{"formula": "a-InGaZnO4 (low density, 5.24 g/cc)", "case": "O atom (bonded to 1 Ga and 3 Zn; 2.78 Å from the defect) at an O vacancy (charge 0; the missing O was bonded to 1 Ga and 2 Zn; nearest metals Ga at 1.6 Å, Zn at 1.7 Å, Zn at 2.1 Å, Zn at 2.9 Å and Ga at 3.0 Å)", "xc": "HSE06 on r2SCAN geometries", "remark": "such values missed their lab check; a learned potential made the glass; includes a lasting rearrangement of the glass", "¹⁷O quadrupole coupling constant (C_Q) [MHz]": 3.50}
{"formula": "MgO (magnesia)", "case": "vacancy-assisted diffusion of substitutional Sn on Mg sites, path: the lowest for long-range travel, charge 0", "xc": "GGA-PBEsol", "remark": "not checked against measurements", "barrier height for migration [eV]": 2.86, "ΔV_m (> 0 if the migration barrier rises under compression) [Å^3]": 2.0, "minimum ∂E_m/∂ε_biax over orientations, (001) plane, tensile strain positive [meV/%]": -141, "maximum ∂E_m/∂ε_biax over orientations, (001) plane, tensile strain positive [meV/%]": 30, "lowest (signed) strain coefficient of the migration energy among orientations, under uniaxial tension along [110] [meV/%]": -179, "max. dE_m/dε over orientations (uniaxial stress ∥ [110], tensile ε > 0) [meV/%]": 46}
{"formula": "amorphous SiO2 with 4.1 OH per nm²", "case": "reaction [CH3O3S]* + Mo(CO)6 → [CH3O3S]Mo(CO)5* + CO at a full inhibitor layer of methanesulfonic acid (bound by MeSO3H + OH* → CH3SO3* + H2O; 3.4 per nm²), 1.45 nm² cell, gas at 10 Pa", "xc": "transition-state theory on HSE06-D3(BJ)//r2SCAN+rVV10", "remark": "not checked against measurements; one patch of a glass that a learned potential made; the slab has a lower form; with estimated vibrations", "Arrhenius parameter E_a for the rate constant from the adsorbed state at 250 °C [eV]": 1.53, "log k (base 10, k in s⁻¹) for the surface reaction from the adsorbed state at 250 °C": -1.8, "log10 of the backward rate constant (s⁻¹) at 250 °C": 7.9, "E_A (Arrhenius) for volatile product desorption at 250 °C [eV]": 0.13, "log10 of the desorption rate constant of the gaseous product in s⁻¹ at 250 °C": 12.3, "decadic logarithm of the reaction probability per incident molecule at 250 °C": -12.9}
{"formula": "m-HfO2 (001) slab in vacuum (P21/c, 6 cation layers)", "case": "each surface carrying 2 added HF per 26 Å²", "xc": "LDA on r2SCAN+rVV10 geometries", "remark": "not checked against measurements; sensitive to the arrangement of H", "abs. face-to-face vacuum-level offset [eV]": 0.55}
{"formula": "cubic Cu (copper)", "sg": "Fm-3m, cubic", "case": "freestanding 0.62 nm (111) film, 3-atomic-layer slab, ordered H adsorption on the top side at a coverage of 9 × 10¹⁴ atoms/cm², conduction along [1-21] at 300 K", "xc": "r²SCAN", "remark": "not checked against measurements", "Sharvin conductance per unit width with E_F shifted by -0.2 eV [G₀/nm]": 7.70, "Sharvin conductance per unit width with E_F shifted by -0.1 eV [G₀/nm]": 6.94, "Sharvin conductance per unit width with E_F shifted by +0.1 eV [G₀/nm]": 6.08, "Sharvin conductance per unit width with E_F shifted by +0.2 eV [G₀/nm]": 6.58}
{"formula": "NH2O⁻-induced splitting of the Si–N bond of the water-solvated silicon nitride cluster SiF3-NHSiH3", "case": "3 added explicit waters, c(etchant) = 1 mol/L, along the associative path", "xc": "PBE0-D3(BJ)/SMD//B3LYP-D4", "remark": "this method missed its lab check", "ΔG(separated reactants → adduct IM3) at 25 °C [kJ/mol]": -20.6, "ΔG(separated reactants → adduct Int4) at 25 °C [kJ/mol]": -43.3, "Gibbs free energy at 25 °C of adduct intermediate Int5 referenced to the infinitely separated reactants [kJ/mol]": -68.8, "ΔG of the product complex vs. separated reactants (25 °C) [kJ/mol]": -79.7}
{"formula": "Si (elemental silicon)", "case": "substitutional Nb atom, charge -1, spin 1, about Td symmetry, nucleus: Nb with 4 Si at 2.50 Å, part of the defect and with the most spin", "xc": "PBEsol on HSE06 geometries", "remark": "transition-metal guests' couplings missed their lab check; the orbital term is left out, and may be large", "axial part (A∥ − A_iso)/2 of the niobium-93 hyperfine tensor [MHz]": 0.00}
{"formula": "reaction Ru(EtCp)(dmpd)* → Ru(dmpd)* + (EtCp)* on Ru(0001) precovered with 1.3 (EtCp) per nm²", "case": "1.59 nm² cell, dmpd: 2,4-dimethylpentadienyl", "xc": "harmonic transition-state theory on rev-vdW-DF2", "remark": "this method missed its lab check on clean surfaces' barriers; DFT didn't follow the whole path; the saddle is mainly another motion than the bond's breaking; may be too fast, as any rise to the separated fragments isn't counted", "log10(k_1/s⁻¹), forward step, T = 200 °C": 1.5, "log10(k_1/s⁻¹), forward step, T = 300 °C": 3.5, "log10(k_1/s⁻¹), forward step, T = 400 °C": 4.9}
{"formula": "amorphous Al2O3 surface at a coverage of 7.2 F atoms per nm²", "case": "surface Al atom (bonded to F and 4 O, and to P of the adsorbate; 1.8 Å below the adsorbate-free surface's top heavy atom) beside intact adsorbed PH3, surface concentration Γ = 0.90 nm⁻²", "xc": "r2SCAN on r2SCAN+rVV10 geometries", "remark": "one small patch, and a learned potential made the glass; the surface is metastable, as it has a lower form", "Bader effective charge of aluminum in the ground state [e]": 2.50, "Bader atomic charge q(Al) in the core-hole final state, hole charge counted [e]": 2.83}
{"formula": "cubic Mo (molybdenum)", "sg": "Im-3m, cubic", "case": "freestanding nanowire (growth direction [111], diameter 0.47 nm), 3 atoms per unit cell", "xc": "PBEsol on rescaled r2SCAN geometries", "remark": "the relaxation wasn't fully converged; functionals differ widely on its moments", "density of states at the Fermi level [states/(eV atom)]": 1.90}